First-principles data

crystal & system & theory & remark & ¹⁷O quadrupolar coupling constant C_Q [MHz] \\
\hline
amorphous InGaZnO$_{4}$ quenched at 270 K/ps & O atom (bonded to 2 In and 2 Zn; 3.48 Å from the defect) at interstitial H (charge -1; as a hydroxyl; nearest metals Zn at 2.5 Å, In at 2.5 Å, In at 2.7 Å, Zn at 2.7 Å and Zn at 2.8 Å) & HSE06 on r2SCAN geometries & such values missed their lab check; a learned potential made the glass; the structure isn't a minimum in HSE06; it may ionize in a larger cell; metals trap two of the electrons, and in HSE06 such forms are almost never as stable as charge +1; includes a lasting rearrangement of the glass & -2.29 \\